DFT results

ZnBeSe2 in R3m, #160; r2SCAN shifted to the HSE06 gap; refractive index at 589 nm (E ⊥ c): 2.49; refractive index at 589 nm for light polarized along c: 2.53
KTl3Br6 in P2_1/c, #14; r2SCAN+rVV10 shifted to the HSE06 gap; n(589 nm) at 10° from the a axis: 2.21; RI at 589 nm (close to the ab-plane normal): 2.30; index of refraction along b at a wavelength of 589 nm: 2.46